* TiSi2 [Fddd], randomly placed Ti atoms on Si sites, 6.2 per 100 lattice sites, or 9% of the Si sites: r2SCAN on PBEsol geometries approx. Ti share of PDOS(E_F) 88 %, approx. Si share of PDOS(E_F) 12 %